{"compound": "the gas-phase dissociative electron attachment e⁻ + GeH2Ph → GeH2 + Ph⁻", "method": "CCSD(T)//ωB97X-D3(BJ)", "remark": "not checked against measurements", "0 K thermochemical limit for the reaction [eV]": 1.56}